DFT results

Within ωB97X-D3(BJ), the reactant complex of the gas-phase ligand exchange SnCl2 + In(CH3)3 → Sn(CH3)Cl + In(CH3)2Cl (singlet) is found to have an entropy relative to the separated reactants at 298 K and 1 bar of -165.0 J/(mol K), a r_Sn–In (extra reactant–reactant bond) of 2.93 Å, a Sn-In Mayer bond order (extra bond between the reactants) of 0.30 and a q$_{Hirshfeld}$ (first reactant fragment) of -0.07 e.
The point defect Co$_{Ge}$ in germanium (Ge) (at the measured lattice, charge -2, spin 3/2, about Td symmetry, nucleus: Ge with 1 Co at 2.35 Å and 3 Ge at 2.45 Å, 2.35 Å from the atom with the most spin, mean of 4 alike) was studied in PBEsol on HSE06 geometries (remark: the isotropic part lacks core polarization), where its isotropic component of the germanium-73 hyperfine tensor equals -13.2 MHz and its b(⁷³Ge) (hyperfine tensor with A∥ = a + 2b) equals -0.69 MHz.